Q: What does r²SCAN ΔSCF on r²SCAN+rVV10 geometries give for a C atom (bonded to 3 H and O; one of 3 alike) of intact adsorbed Si(nPr)(OMe)3 on clean (110) surface of molybdenum (adsorbed at a surface density of 0.65 × 10¹⁴ per cm²) (remark: not checked against measurements; at best metastable, as a reacted form is lower)?
A: The core-level C 1s binding-energy shift (relative to C bonded to 3 H and O in gaseous Si(nPr)(OMe)3, a mean over 3 such atoms, after adding the adsorbate-free surface's work function) is -0.73 eV, the initial-state part of the C 1s shift (relative to C bonded to 3 H and O in gaseous Si(nPr)(OMe)3, a mean over 3 such atoms, after adding the adsorbate-free surface's work function) is 1.95 eV and the final-state (screening) part of the C 1s shift (relative to C bonded to 3 H and O in gaseous Si(nPr)(OMe)3, a mean over 3 such atoms, after adding the adsorbate-free surface's work function) is -2.68 eV.

Task: estimate the HSE06 ΔSCF on r²SCAN+rVV10 geometries result for a C atom (bonded to 3 H and C) of intact adsorbed EtOH on hydroxylated (-111) surface of monoclinic HfO2 (2.3 terminal OH/nm², 2.3 bridging OH/nm², 2.3 H2O/nm²) (adsorbed at a surface density of 0.76 × 10¹⁴ per cm²) (remark: not checked against measurements).
Answer: C 1s BE shift relative to the free EtOH molecule (C bonded to 3 H and C) -0.07 eV

Task: estimate the PBEsol ΔSCF on r²SCAN+rVV10 geometries result for a C atom (in a molecule with no bond to the surface; bonded to 3 H and Si; one of 3 alike) of intact adsorbed SiMe3(NEt2) on Ru(0001), with a full layer of H in fcc hollows (coverage 0.99 per nm²) (remark: not checked against measurements; at best metastable, as a reacted form is lower; the hole is probably overscreened in this small cell; a charge-transfer final state, so the main line may lie higher).
Answer: core-level C 1s binding-energy shift (relative to C bonded to 3 H and Si in gaseous SiMe3(NEt2), after adding the adsorbate-free surface's work function) -0.15 eV

Q: What does PBEsol ΔSCF on r²SCAN+rVV10 geometries give for a C atom (bonded to 3 H and C; 1.4 Å above the adsorbate-free surface's top heavy atom) of intact adsorbed AlEt2Cl on α-cristobalite SiO2(101) with 4.9 single silanols per nm² (coverage 0.61 per nm²) (remark: not checked against measurements)?
A: The core-level C 1s binding-energy shift (relative to C bonded to 3 H and C in gaseous AlEt2Cl, a mean over 2 such atoms) is -0.76 eV.

Q: What does r²SCAN ΔSCF on r²SCAN+rVV10 geometries give for a C atom (in a molecule with no bond to the surface; bonded to O and 2 C; one of 2 alike) of intact adsorbed 2,2,6,6-tetramethyl-3,5-heptanedione (enol) on β-Si3N4 (0001) facet functionalized with NH2 at 6.0/nm² and NH at 6.0/nm² (adsorbed at a surface density of 0.67 × 10¹⁴ per cm²) (remark: not checked against measurements; less sure, as electrons probably drifted into a level that the hole pulls down)?
A: The core-level C 1s binding-energy shift (relative to C bonded to O and 2 C in gaseous Hthd, a mean over 2 such atoms) is -0.66 eV and the final-state (screening) part of the C 1s shift (relative to C bonded to O and 2 C in gaseous Hthd, a mean over 2 such atoms) is -0.75 eV.

Q: What does HSE06 ΔSCF on r²SCAN+rVV10 geometries give for a C atom (in C6H14N; bonded to 3 H and C; C-C 1.53 Å; one of 2 alike) of the adsorbed product of the step SiH3(NiPr2) → SiH3* + NiPr2* on clean AlN(10-10) slab (adsorbed at a surface density of 1.08 × 10¹⁴ per cm²) (remark: not checked against measurements; the product may have lower forms)?
A: The C 1s BE shift (reference: C attached to C and 3 H in SiH3(NiPr2) vapor) is -0.30 eV.

Q: What does r²SCAN ΔSCF on r²SCAN+rVV10 geometries give for a C atom (in C2H5Al; bonded to 3 H and Al) of the adsorbed product of the step O-AlMe2* + O → O-AlMe(CH2)* + OH (earlier: AlMe3 monomer binds at O-H and loses Me as CH4) on hydroxylated alpha-phase Al2O3 (0001) with 15.3 × 10¹⁴ bridging OH groups per cm² (adsorbed at a surface density of 0.73 × 10¹⁴ per cm²) (remark: not checked against measurements; the product may have lower forms)?
A: The C 1s core-level shift with respect to C bound to 3 H and Al in gaseous TMA is -1.86 eV, the C 1s core-electron binding-energy shift excluding final-state relaxation, relative to C coordinated by 3 H and Al in gas-phase AlMe₃ is -0.91 eV and the screening contribution to the C 1s CLS relative to gas-phase trimethylaluminum (C bonded to 3 H and Al) is -0.95 eV.

Q: What does r²SCAN ΔSCF on r²SCAN+rVV10 geometries give for a C atom (in C6H15O3Ti; bonded to H, O and 2 C; one of 2 alike) of the adsorbed product of the step O-Ti(OiPr)3* + H2O → O-Ti(OH)(OiPr)2* + iPrOH (earlier: Ti(OiPr)4 binds at O-H and loses OiPr as iPrOH) on hydroxylated anatase TiO2(001), with 4.7 terminal OH per nm² (coverage 0.78 per nm²) (remark: not checked against measurements; the real surface's full reconstruction is left out; the product may have lower forms)?
A: The core-level C 1s binding-energy shift (relative to C bonded to H, O and 2 C in gaseous Ti(OiPr)4) is -0.20 eV and the initial-state part of the C 1s shift (relative to C bonded to H, O and 2 C in gaseous Ti(OiPr)4) is 0.87 eV.

Task: estimate the RPBE ΔSCF on r²SCAN+rVV10 geometries result for a C atom (bonded to H and 2 C) of intact adsorbed hexafluoroacetylacetone (enol) on clean (111) surface of aluminum (adsorbed at a surface density of 0.91 × 10¹⁴ per cm²) (remark: not checked against measurements).
Answer: core-level C 1s binding-energy shift (relative to C bonded to H and 2 C in gaseous Hhfac, after adding the adsorbate-free surface's work function) -3.16 eV

Task: estimate the r²SCAN ΔSCF result for a gallium substitutional on silicon adjacent to a vacant carbon site in 4H-silicon carbide (P6_3mc) (4H polytype, charge -1, on the C site with 4 Si at 1.89 Å and the Si site with 4 C at 1.89 to 1.90 Å, atom: C with 3 Si at 1.85 to 1.89 Å and 1 Ga at 2.08 Å, 2.1 Å from the defect) (remark: such values missed their lab check).
Answer: C 1s BE shift referenced to the same crystallographic site in the pristine host -0.67 eV, C 1s core-level binding energy shift relative to the average over C sites in the perfect crystal -0.65 eV, initial-state component of the carbon 1s XPS chemical shift, referenced to the same crystallographic site in the defect-free host -0.45 eV and final-state relaxation contribution to the C 1s BE shift from the perfect-lattice value at the same site -0.22 eV

Q: What does PBEsol ΔSCF on r²SCAN+rVV10 geometries give for a C atom (bonded to 2 H, C and Zn, and to Ta of the surface; one of 2 alike) of intact adsorbed ZnEt2 on distorted cubic TaN(100) without adsorbates (adsorbed at a surface density of 0.65 × 10¹⁴ per cm²) (remark: not checked against measurements; the thin slab distorts; the surface is metastable, as it has a lower form; the slab is probably too thin, so it may be 0.4 eV off)?
A: The core-level C 1s binding-energy shift (relative to C bonded to 2 H, C and Zn in gaseous ZnEt2, after adding the adsorbate-free surface's work function) is -1.38 eV.

Task: estimate the RPBE ΔSCF on r²SCAN+rVV10 geometries result for a C atom (bonded to H and 2 C) of intact adsorbed hexafluoroacetylacetone (enol) on TiN(111), with a full layer of NH in the places of the next N (coverage 1.08 per nm²) (remark: not checked against measurements; an idealized termination; a bond of the surface opens).
Answer: core-level C 1s binding-energy shift (relative to C bonded to H and 2 C in gaseous Hhfac, after adding the adsorbate-free surface's work function) -4.36 eV

Task: estimate the PBEsol ΔSCF on r²SCAN+rVV10 geometries result for a C atom (bonded to H and 2 C, and to Cu of the surface) of intact adsorbed acetylacetone (enol) on clean (100) surface of copper (adsorbed at a surface density of 0.99 × 10¹⁴ per cm²) (remark: not checked against measurements).
Answer: core-level C 1s binding-energy shift (relative to C bonded to H and 2 C in gaseous Hacac, after adding the adsorbate-free surface's work function) -1.32 eV

Task: estimate the HSE06 ΔSCF on r²SCAN+rVV10 geometries result for a C atom (bonded to 3 H and Si; one of 6 alike) of intact adsorbed SiMe3(NHSiMe3) on clean Si(100)-p(2×2) surface with asymmetric dimers (adsorbed at a surface density of 0.85 × 10¹⁴ per cm²) (remark: not checked against measurements; at best metastable, as a reacted form is lower).
Answer: core-level C 1s binding-energy shift (relative to C bonded to 3 H and Si in gaseous SiMe3(NHSiMe3)) -0.17 eV